Computed values

Crystal & Symmetry & System & Method & Volume [Å³ per atom] \\
\hline
WMo2Re & No. 123 & - & PET-OMAD-S (machine-learned potential) & 15 \\
Al3NPAs & No. 156 & - & vdW-DF2 & 19 \\
AgSbSe3 & No. 63 & - & r2SCAN meta-GGA & 25 \\
MgSn2P2 & No. 36 & - & HSE06 hybrid DFT & 25 \\
Mg2Pb3S3Se2 & No. 166 & - & TM & 24 \\
Ca8AgPd3 & P422 & - & DFT-LDA & 26 \\
Y2ZnAl & No. 123 & - & rSCAN & 23 \\
ordered Ti0.5Hf0.5S0.5Se1.5 & No. 156 & at 1.5 GPa & rVV10 & 23 \\
Au3Sn & No. 59 & - & MS-B86bl & 19 \\
YScZnAg & F-43m & - & DFT-LDA & 20 \\
Cd3SSe2 & No. 119 & - & DFT (PBEsol) & 27 \\
CrMo & Fd-3m & - & DFT (PBEsol) & 13 \\